Task: estimate the TPSS result for GeZrO4 [P-4m2, no. 115] (remark: doubtful).
Answer: hole effective mass m_h* harmonically averaged over directions 1.520 m0

Task: estimate the LDA (VWN) result for MoSeTe [R3m].
Answer: hole effective mass m_h* harmonically averaged over directions 1.062 m0

Q: What does PBEsol give for GeTi2O6 [C2, no. 5] (remark: doubtful)?
A: The hole effective mass m_h* harmonically averaged over directions is 2.774 m0.

Q: What does PBE+D3 give for AgLuRb2I6 [Fm-3m, no. 225] (on the lattice of K2LuAgI6)?
A: The hole effective mass m_h* harmonically averaged over directions is 0.471 m0.

Task: estimate the LDA result for GeC2O6 [C222, no. 21] (remark: doubtful).
Answer: hole effective mass m_h* harmonically averaged over directions 2.287 m0

Task: estimate the LDA result for ordered Ge0.1Si0.9 [R3m, no. 160] (-1.5% biaxial strain in the (0001) plane) (remark: doubtful: the gap is so narrow that the bands may be inverted).
Answer: hole effective mass m_h* harmonically averaged over directions 0.213 m0

Task: estimate the GLLB-SC result for rhombohedral AlBiO3 [R3c, no. 161] (-1.2% uniaxial strain along [0001]) (remark: doubtful: the k-points may have missed a band edge, or a crossing of bands).
Answer: hole effective mass m_h* harmonically averaged over directions 1.749 m0

Q: What does r2SCAN give for zinc-blende GaP [F-43m] (-1% uniaxial strain along [110])?
A: The hole effective mass m_h* harmonically averaged over directions is 0.247 m0, the strain energy is 1.023 meV/atom and the uniaxial stress (tension positive) is -1.540 GPa.
In the lab, unstrained GaP (F-43m) shows a hole mass of 0.67 m_e (300 K).

Task: estimate the PBEsol result for PbZrBa2O6 [I4/m, no. 87] (remark: doubtful).
Answer: hole effective mass m_h* harmonically averaged over directions 2.669 m0

Q: What does PBEsol give for Sc3LaO6 [P3m1, no. 156] (on the lattice of LaY3O6)?
A: The hole effective mass m_h* harmonically averaged over directions is 4.188 m0.

Task: estimate the revPBE+D3 result for ordered MgSn0.5Ge0.5O3 [R3, no. 146] (-1% uniaxial strain along [11-20]) (remark: doubtful).
Answer: hole effective mass m_h* harmonically averaged over directions 1.918 m0

Task: estimate the PBE result for NbBiSr4O8 [C2/m, no. 12].
Answer: hole effective mass m_h* harmonically averaged over directions 0.305 m0